Computed values

At the PBEsol level, ordered Ge0.5Si0.5C (space group R3m, No. 160) (lattice fixed to that of SnSiC2) shows a softest optical mode frequency at q = 0 (negative if unstable) of 201.4 cm⁻¹.
According to SevenNet-0 (machine-learned potential), hcp Pd (space group P63/mmc) has a softest optical mode frequency at q = 0 (negative if unstable) of 77.38 cm⁻¹.
According to PET-MAD-S 1.6 (machine-learned potential), CuPt-ordered InAs0.5Sb0.5 has a softest optical mode frequency at q = 0 (negative if unstable) of 38.70 cm⁻¹.
At the MACE-MPA-0 (machine-learned potential) level, RuZrMo4N6 (space group P3m1, No. 156) shows a softest optical mode frequency at q = 0 (negative if unstable) of 60.98 cm⁻¹.
According to PET-MAD-S 1.6 (machine-learned potential), TiSiO4 (space group Cmmm, No. 65) (+1.5% biaxial strain in (010), no Poisson relaxation) has a softest optical mode frequency at q = 0 (negative if unstable) of -76.98 cm⁻¹.
At the r2SCAN level, PdTe2 (space group P-3m1, No. 164) shows a softest optical mode frequency at q = 0 (negative if unstable) of 72.75 cm⁻¹.
At the SevenNet-l3i5 (machine-learned potential) level, TeSnO4 (space group Cmmm) shows a softest optical mode frequency at q = 0 (negative if unstable) of -116.5 cm⁻¹.
According to PBEsol, Ni5Ge2Si3 (space group C2/m) has a softest optical mode frequency at q = 0 (negative if unstable) of 57.92 cm⁻¹.